First-principles data

Q: What does HSE12s give for HfCaN2 (11-20) (#166) (t_film = 11.4 Å)?
A: The ionization potential (IP) is 3.57 eV.

Q: What does HSE06 give for barium thioaluminate (100) (#97) (t_film = 3.8 Å)?
A: The ionization potential (IP) is 6.51 eV.

Task: estimate the r2SCAN+rVV10 result for a two-dimensional (2D) nanosheet of IrSF (remark: doubtful).
Answer: ionization potential (IP) 6.00 eV

Task: estimate the BEEF-vdW result for NbCuK2Se4 (010) (#70) (t_film = 6.7 Å).
Answer: ionization potential (IP) 4.73 eV

Q: What does HSE06 give for copper pyrovanadate (010) (#43) (t_film = 5.1 Å) (remark: not the ground state)?
A: The ionization potential (IP) is 8.26 eV.

Task: estimate the rev-vdW-DF2 result for a two-dimensional (2D) nanosheet of alpha-tin monoxide (3L).
Answer: ionization potential (IP) 4.54 eV
In experiments on SnO (P4/nmm), the ionisation energy is 4.65 eV (film, p-type, measured in air, photoelectron spectroscopy in air).

Q: What does PBEsol give for the (100) surface of AgNi2GaF8 (Cmmm) (10.0 Å film)?
A: The ionization potential (IP) is 6.21 eV.

Q: What does WC give for PtSnS2Te2 (110) (#44) (t_film = 10.8 Å)?
A: The ionization potential (IP) is 5.12 eV.